DFT results

Si, copper interstitial, charge 0, spin 1/2, about Td symmetry, nucleus: Si with 4 Si at 2.36 Å, 7.09 Å from the atom with the most spin, mean of 12 alike by HSE06 hybrid DFT (remark: probably depends on the cell's size; the isotropic part lacks core polarization) → ²⁹Si A-tensor principal component of least magnitude -1.89 MHz, middle principal silicon-29 HFC value by magnitude -2.01 MHz, largest-magnitude principal component of A(²⁹Si) -2.59 MHz
alpha-quartz SiO2 (P3221, #154), pair made of a copper interstitial and a carbon dopant on an oxygen site, charge +2, spin 1/2, about C1 symmetry, nucleus: Si with 3 O at 1.59 to 1.60 Å and 1 C at 1.85 Å, 1.85 Å from the atom with the most spin by HSE06 hybrid DFT (remark: may be spin-contaminated; the isotropic part lacks core polarization) → ²⁹Si A-tensor principal component of least magnitude 29.2 MHz, middle principal silicon-29 HFC value by magnitude 35.6 MHz, largest-magnitude principal component of A(²⁹Si) 37.8 MHz
beta-SiC, iron dopant on a silicon site, 3C polytype, charge +2, spin 1, about Td symmetry, nucleus: Si with 4 C at 1.88 to 1.90 Å, 6.17 Å from the atom with the most spin, mean of 12 alike by HSE06 hybrid DFT (remark: may be spin-contaminated; the isotropic part lacks core polarization) → ²⁹Si A-tensor principal component of least magnitude -0.92 MHz, middle principal silicon-29 HFC value by magnitude -1.23 MHz, largest-magnitude principal component of A(²⁹Si) -1.26 MHz